Calculated properties

- bare TiN(100) surface, reaction MoCl5 → MoCl4* + Cl* at a full inhibitor layer of benzotriazole (bound by benzotriazole → C6H4N3* + ½ H2; 5.0 per nm²), in-plane cell area 1.78 nm², pressure of the gas 10 Pa: transition-state theory on optB88-vdW//r²SCAN+rVV10 (remark: not checked against measurements; from a constrained structure, not a true saddle; its electronic state is in doubt; the adsorbed precursor is ionized, so this holds only at about one per cell; with estimated vibrations) Arrhenius activation energy at 400 °C, relative to the adsorbed state 4.87 eV, log k (base 10, k in s⁻¹) for the surface reaction from the adsorbed state at 400 °C -25.7